Computed values

monoclinic zirconium oxide [P21/c], O self-interstitial, charge -1, spin 1/2, about C1 symmetry, nucleus: Zr with 8 O at 2.08 to 2.33 Å, 2.11 Å from the atom with the most spin
functional: HSE06 hybrid DFT
remark: this charge is never the stable one; the isotropic part is numerically unsure by about 3 MHz; the isotropic part lacks core polarization
principal ⁹¹Zr hyperfine value (smallest in size): 14.8 MHz
principal ⁹¹Zr hyperfine value (middle in size): 15.4 MHz
principal ⁹¹Zr hyperfine value (largest in size): 16.2 MHz